Computed values

Formula	Case	Theory	Remark	⟨Z*aa⟩ of Pb [e]	⟨Z*bb⟩ of Pb [e]	Mean Pb Born charge Z* parallel to the c axis [e]	⟨Z*aa⟩ of O [e]	⟨Z*bb⟩ of O [e]	Mean O Born charge Z* parallel to the c axis [e]
anatase-phase TiO₂ in which 1 Pb and 2 Ta replace Ti atoms in a cell of 16 formula units	minimum-energy configuration among those examined, symmetry P1, at zero applied stress, ideal anatase axes ordered a ≤ b	PBEsol on r²SCAN+rVV10 geometries	not checked against measurements	3.51	3.23	3.76	-3.05	-3.10	-2.68